DFT results

Within harmonic transition-state theory on optB88-vdW//rev-vdW-DF2, the reaction CH3CH(CH3)OH* → CH3CH(CH3)O* + H* on Ir(111) precovered with 1.9 hfac per nm² (1.61 nm² cell, hfac: hexafluoroacetylacetonate) (remark: the same calculation in rev-vdW-DF2 missed its lab check on clean surfaces' barriers; may be too fast, as any rise to the separated fragments isn't counted) is found to have a log10 of the forward rate constant in s⁻¹ (200 °C) of 6.0, a log10 of the forward rate constant in s⁻¹ (300 °C) of 7.3 and a log10 of the forward rate constant in s⁻¹ (400 °C) of 8.2.

Within harmonic transition-state theory on r²SCAN+rVV10//rev-vdW-DF2, the reaction RhH(PF3)4* → Rh(PF3)4* + H* on Rh(111) precovered with 7.6 O per nm² (1.57 nm² cell) (remark: the same calculation in rev-vdW-DF2 missed its lab check on clean surfaces' barriers; an adsorbed state may be short-lived; it may split as it lands; the layer has a lower arrangement that the search missed; the search may have missed a lower arrangement of the layer; the slab's lower magnetic state isn't used; may be too fast, as any rise to the separated fragments isn't counted) is found to have a log10 of the forward rate constant in s⁻¹ (200 °C) of 4.8, a log10 of the forward rate constant in s⁻¹ (300 °C) of 6.0 and a log10 of the forward rate constant in s⁻¹ (400 °C) of 6.9.

the CH3CH(CH3)OH* → CH3C(CH3)OH* + H* step on the (0001) facet of Ru precovered with 2.9 TMM per nm² (1.02 nm² cell, tmm: trimethylenemethane) was studied in harmonic transition-state theory on r²SCAN+rVV10//rev-vdW-DF2 (remark: the same calculation in rev-vdW-DF2 missed its lab check on clean surfaces' barriers; may be too fast, as any rise to the separated fragments isn't counted), where its log10 of the forward rate constant in s⁻¹ (200 °C) equals -0.1, its log10 of the forward rate constant in s⁻¹ (300 °C) equals 1.7, its log10 of the forward rate constant in s⁻¹ (400 °C) equals 3.0 and its log10 of the reaction probability per collision from the gas (300 °C, if the layer doesn't block it) equals -10.8.

the reaction Mo(CH2CHCH2)Cp(CO)2* + O* → Mo(CH2CHCH2)Cp(CO)* + CO2* on Mo(110) precovered with 9.1 O per nm² (1.75 nm² cell) was studied in harmonic transition-state theory on rev-vdW-DF2 (remark: this method missed its lab check on clean surfaces' barriers; the barrier may be too high, as the path starts above the reactants' lowest state; a lower path, on which other bonds change too, may exist; no saddle, and the path may rise further; may be too fast, as any rise to the separated fragments isn't counted), where its log10 of the forward rate constant in s⁻¹ (200 °C, per site at unit coverages) equals -6.2, its log10 of the forward rate constant in s⁻¹ (300 °C, per site at unit coverages) equals -2.8 and its log10 of the forward rate constant in s⁻¹ (400 °C, per site at unit coverages) equals -0.4.